We ran HSE06-D3(BJ) on r²SCAN+rVV10 geometries on PtSSe over PtS₂ (Se, Pt and S planes from the bottom up) at the AbC AcB/AbC BaC midpoint stacking (sites labeled bottom to top, uppercase for anions and lowercase for cations, strained to the same lattice parameter) (remark: not checked against measurements; sensitive to the layer spacing, which this method didn't relax) and found that its energy difference relative to the AbC AcB stacking configuration is 46.44 meV per unit cell.
We ran HSE06-D3(BJ) on r²SCAN+rVV10 geometries on a vertically stacked bilayer of ZrSSe over SnSe₂ (ZrSSe ordered S-Zr-Se from below) in AbC CbA stacking (sites labeled bottom to top, uppercase for anions and lowercase for cations, strained to the same lattice parameter) (remark: not checked against measurements; sensitive to the layer spacing, which this method didn't relax) and found that its energy difference relative to the AbC AcB stacking configuration is 104.00 meV per unit cell.